Computed values

ScSb$_{3}$Te$_{6}$ [No. 8], neutral tellurium vacancy defect (site 4 of 6), supercell of 30 atoms
functional: HSEsol
calculated widest gap near the Fermi level: 0.357 eV
calculated gap between filled and empty levels: 0.357 eV